According to PBE, Mn2FePtZn4 [Pmmm, orthorhombic] (+2% [100] uniaxial strain, lateral dimensions fixed) has a N(E) within ~0.2 eV of E_F of 0.581 states/eV per atom, a spin polarization P close to the Fermi level of -52.44 % and a largest on-site spin moment of 3.610 μ_B.

According to r2SCAN, NiAs-type chromium antimonide (FM) has a N(E) within ~0.2 eV of E_F of 0.470 states/eV per atom, an average band velocity magnitude at E_F of 4.412 10⁵ m/s, a spin polarization P close to the Fermi level of 75.19 % and a largest on-site spin moment of 3.375 μ_B. Experimentally, CrSb (hexagonal, P63/mmc) has an ordered moment of 2.7 μB (for Cr, neutron diffraction).

At the LDA (VWN) level, PbZnSeTe [R3m] shows a N(E) within ~0.2 eV of E_F of 0.115 states/eV per atom.

At the rev-vdW-DF2 level, CdI2-type germanium diselenide (in the SnSe2 lattice) (remark: doubtful) shows a N(E) within ~0.2 eV of E_F of 0.333 states/eV per atom.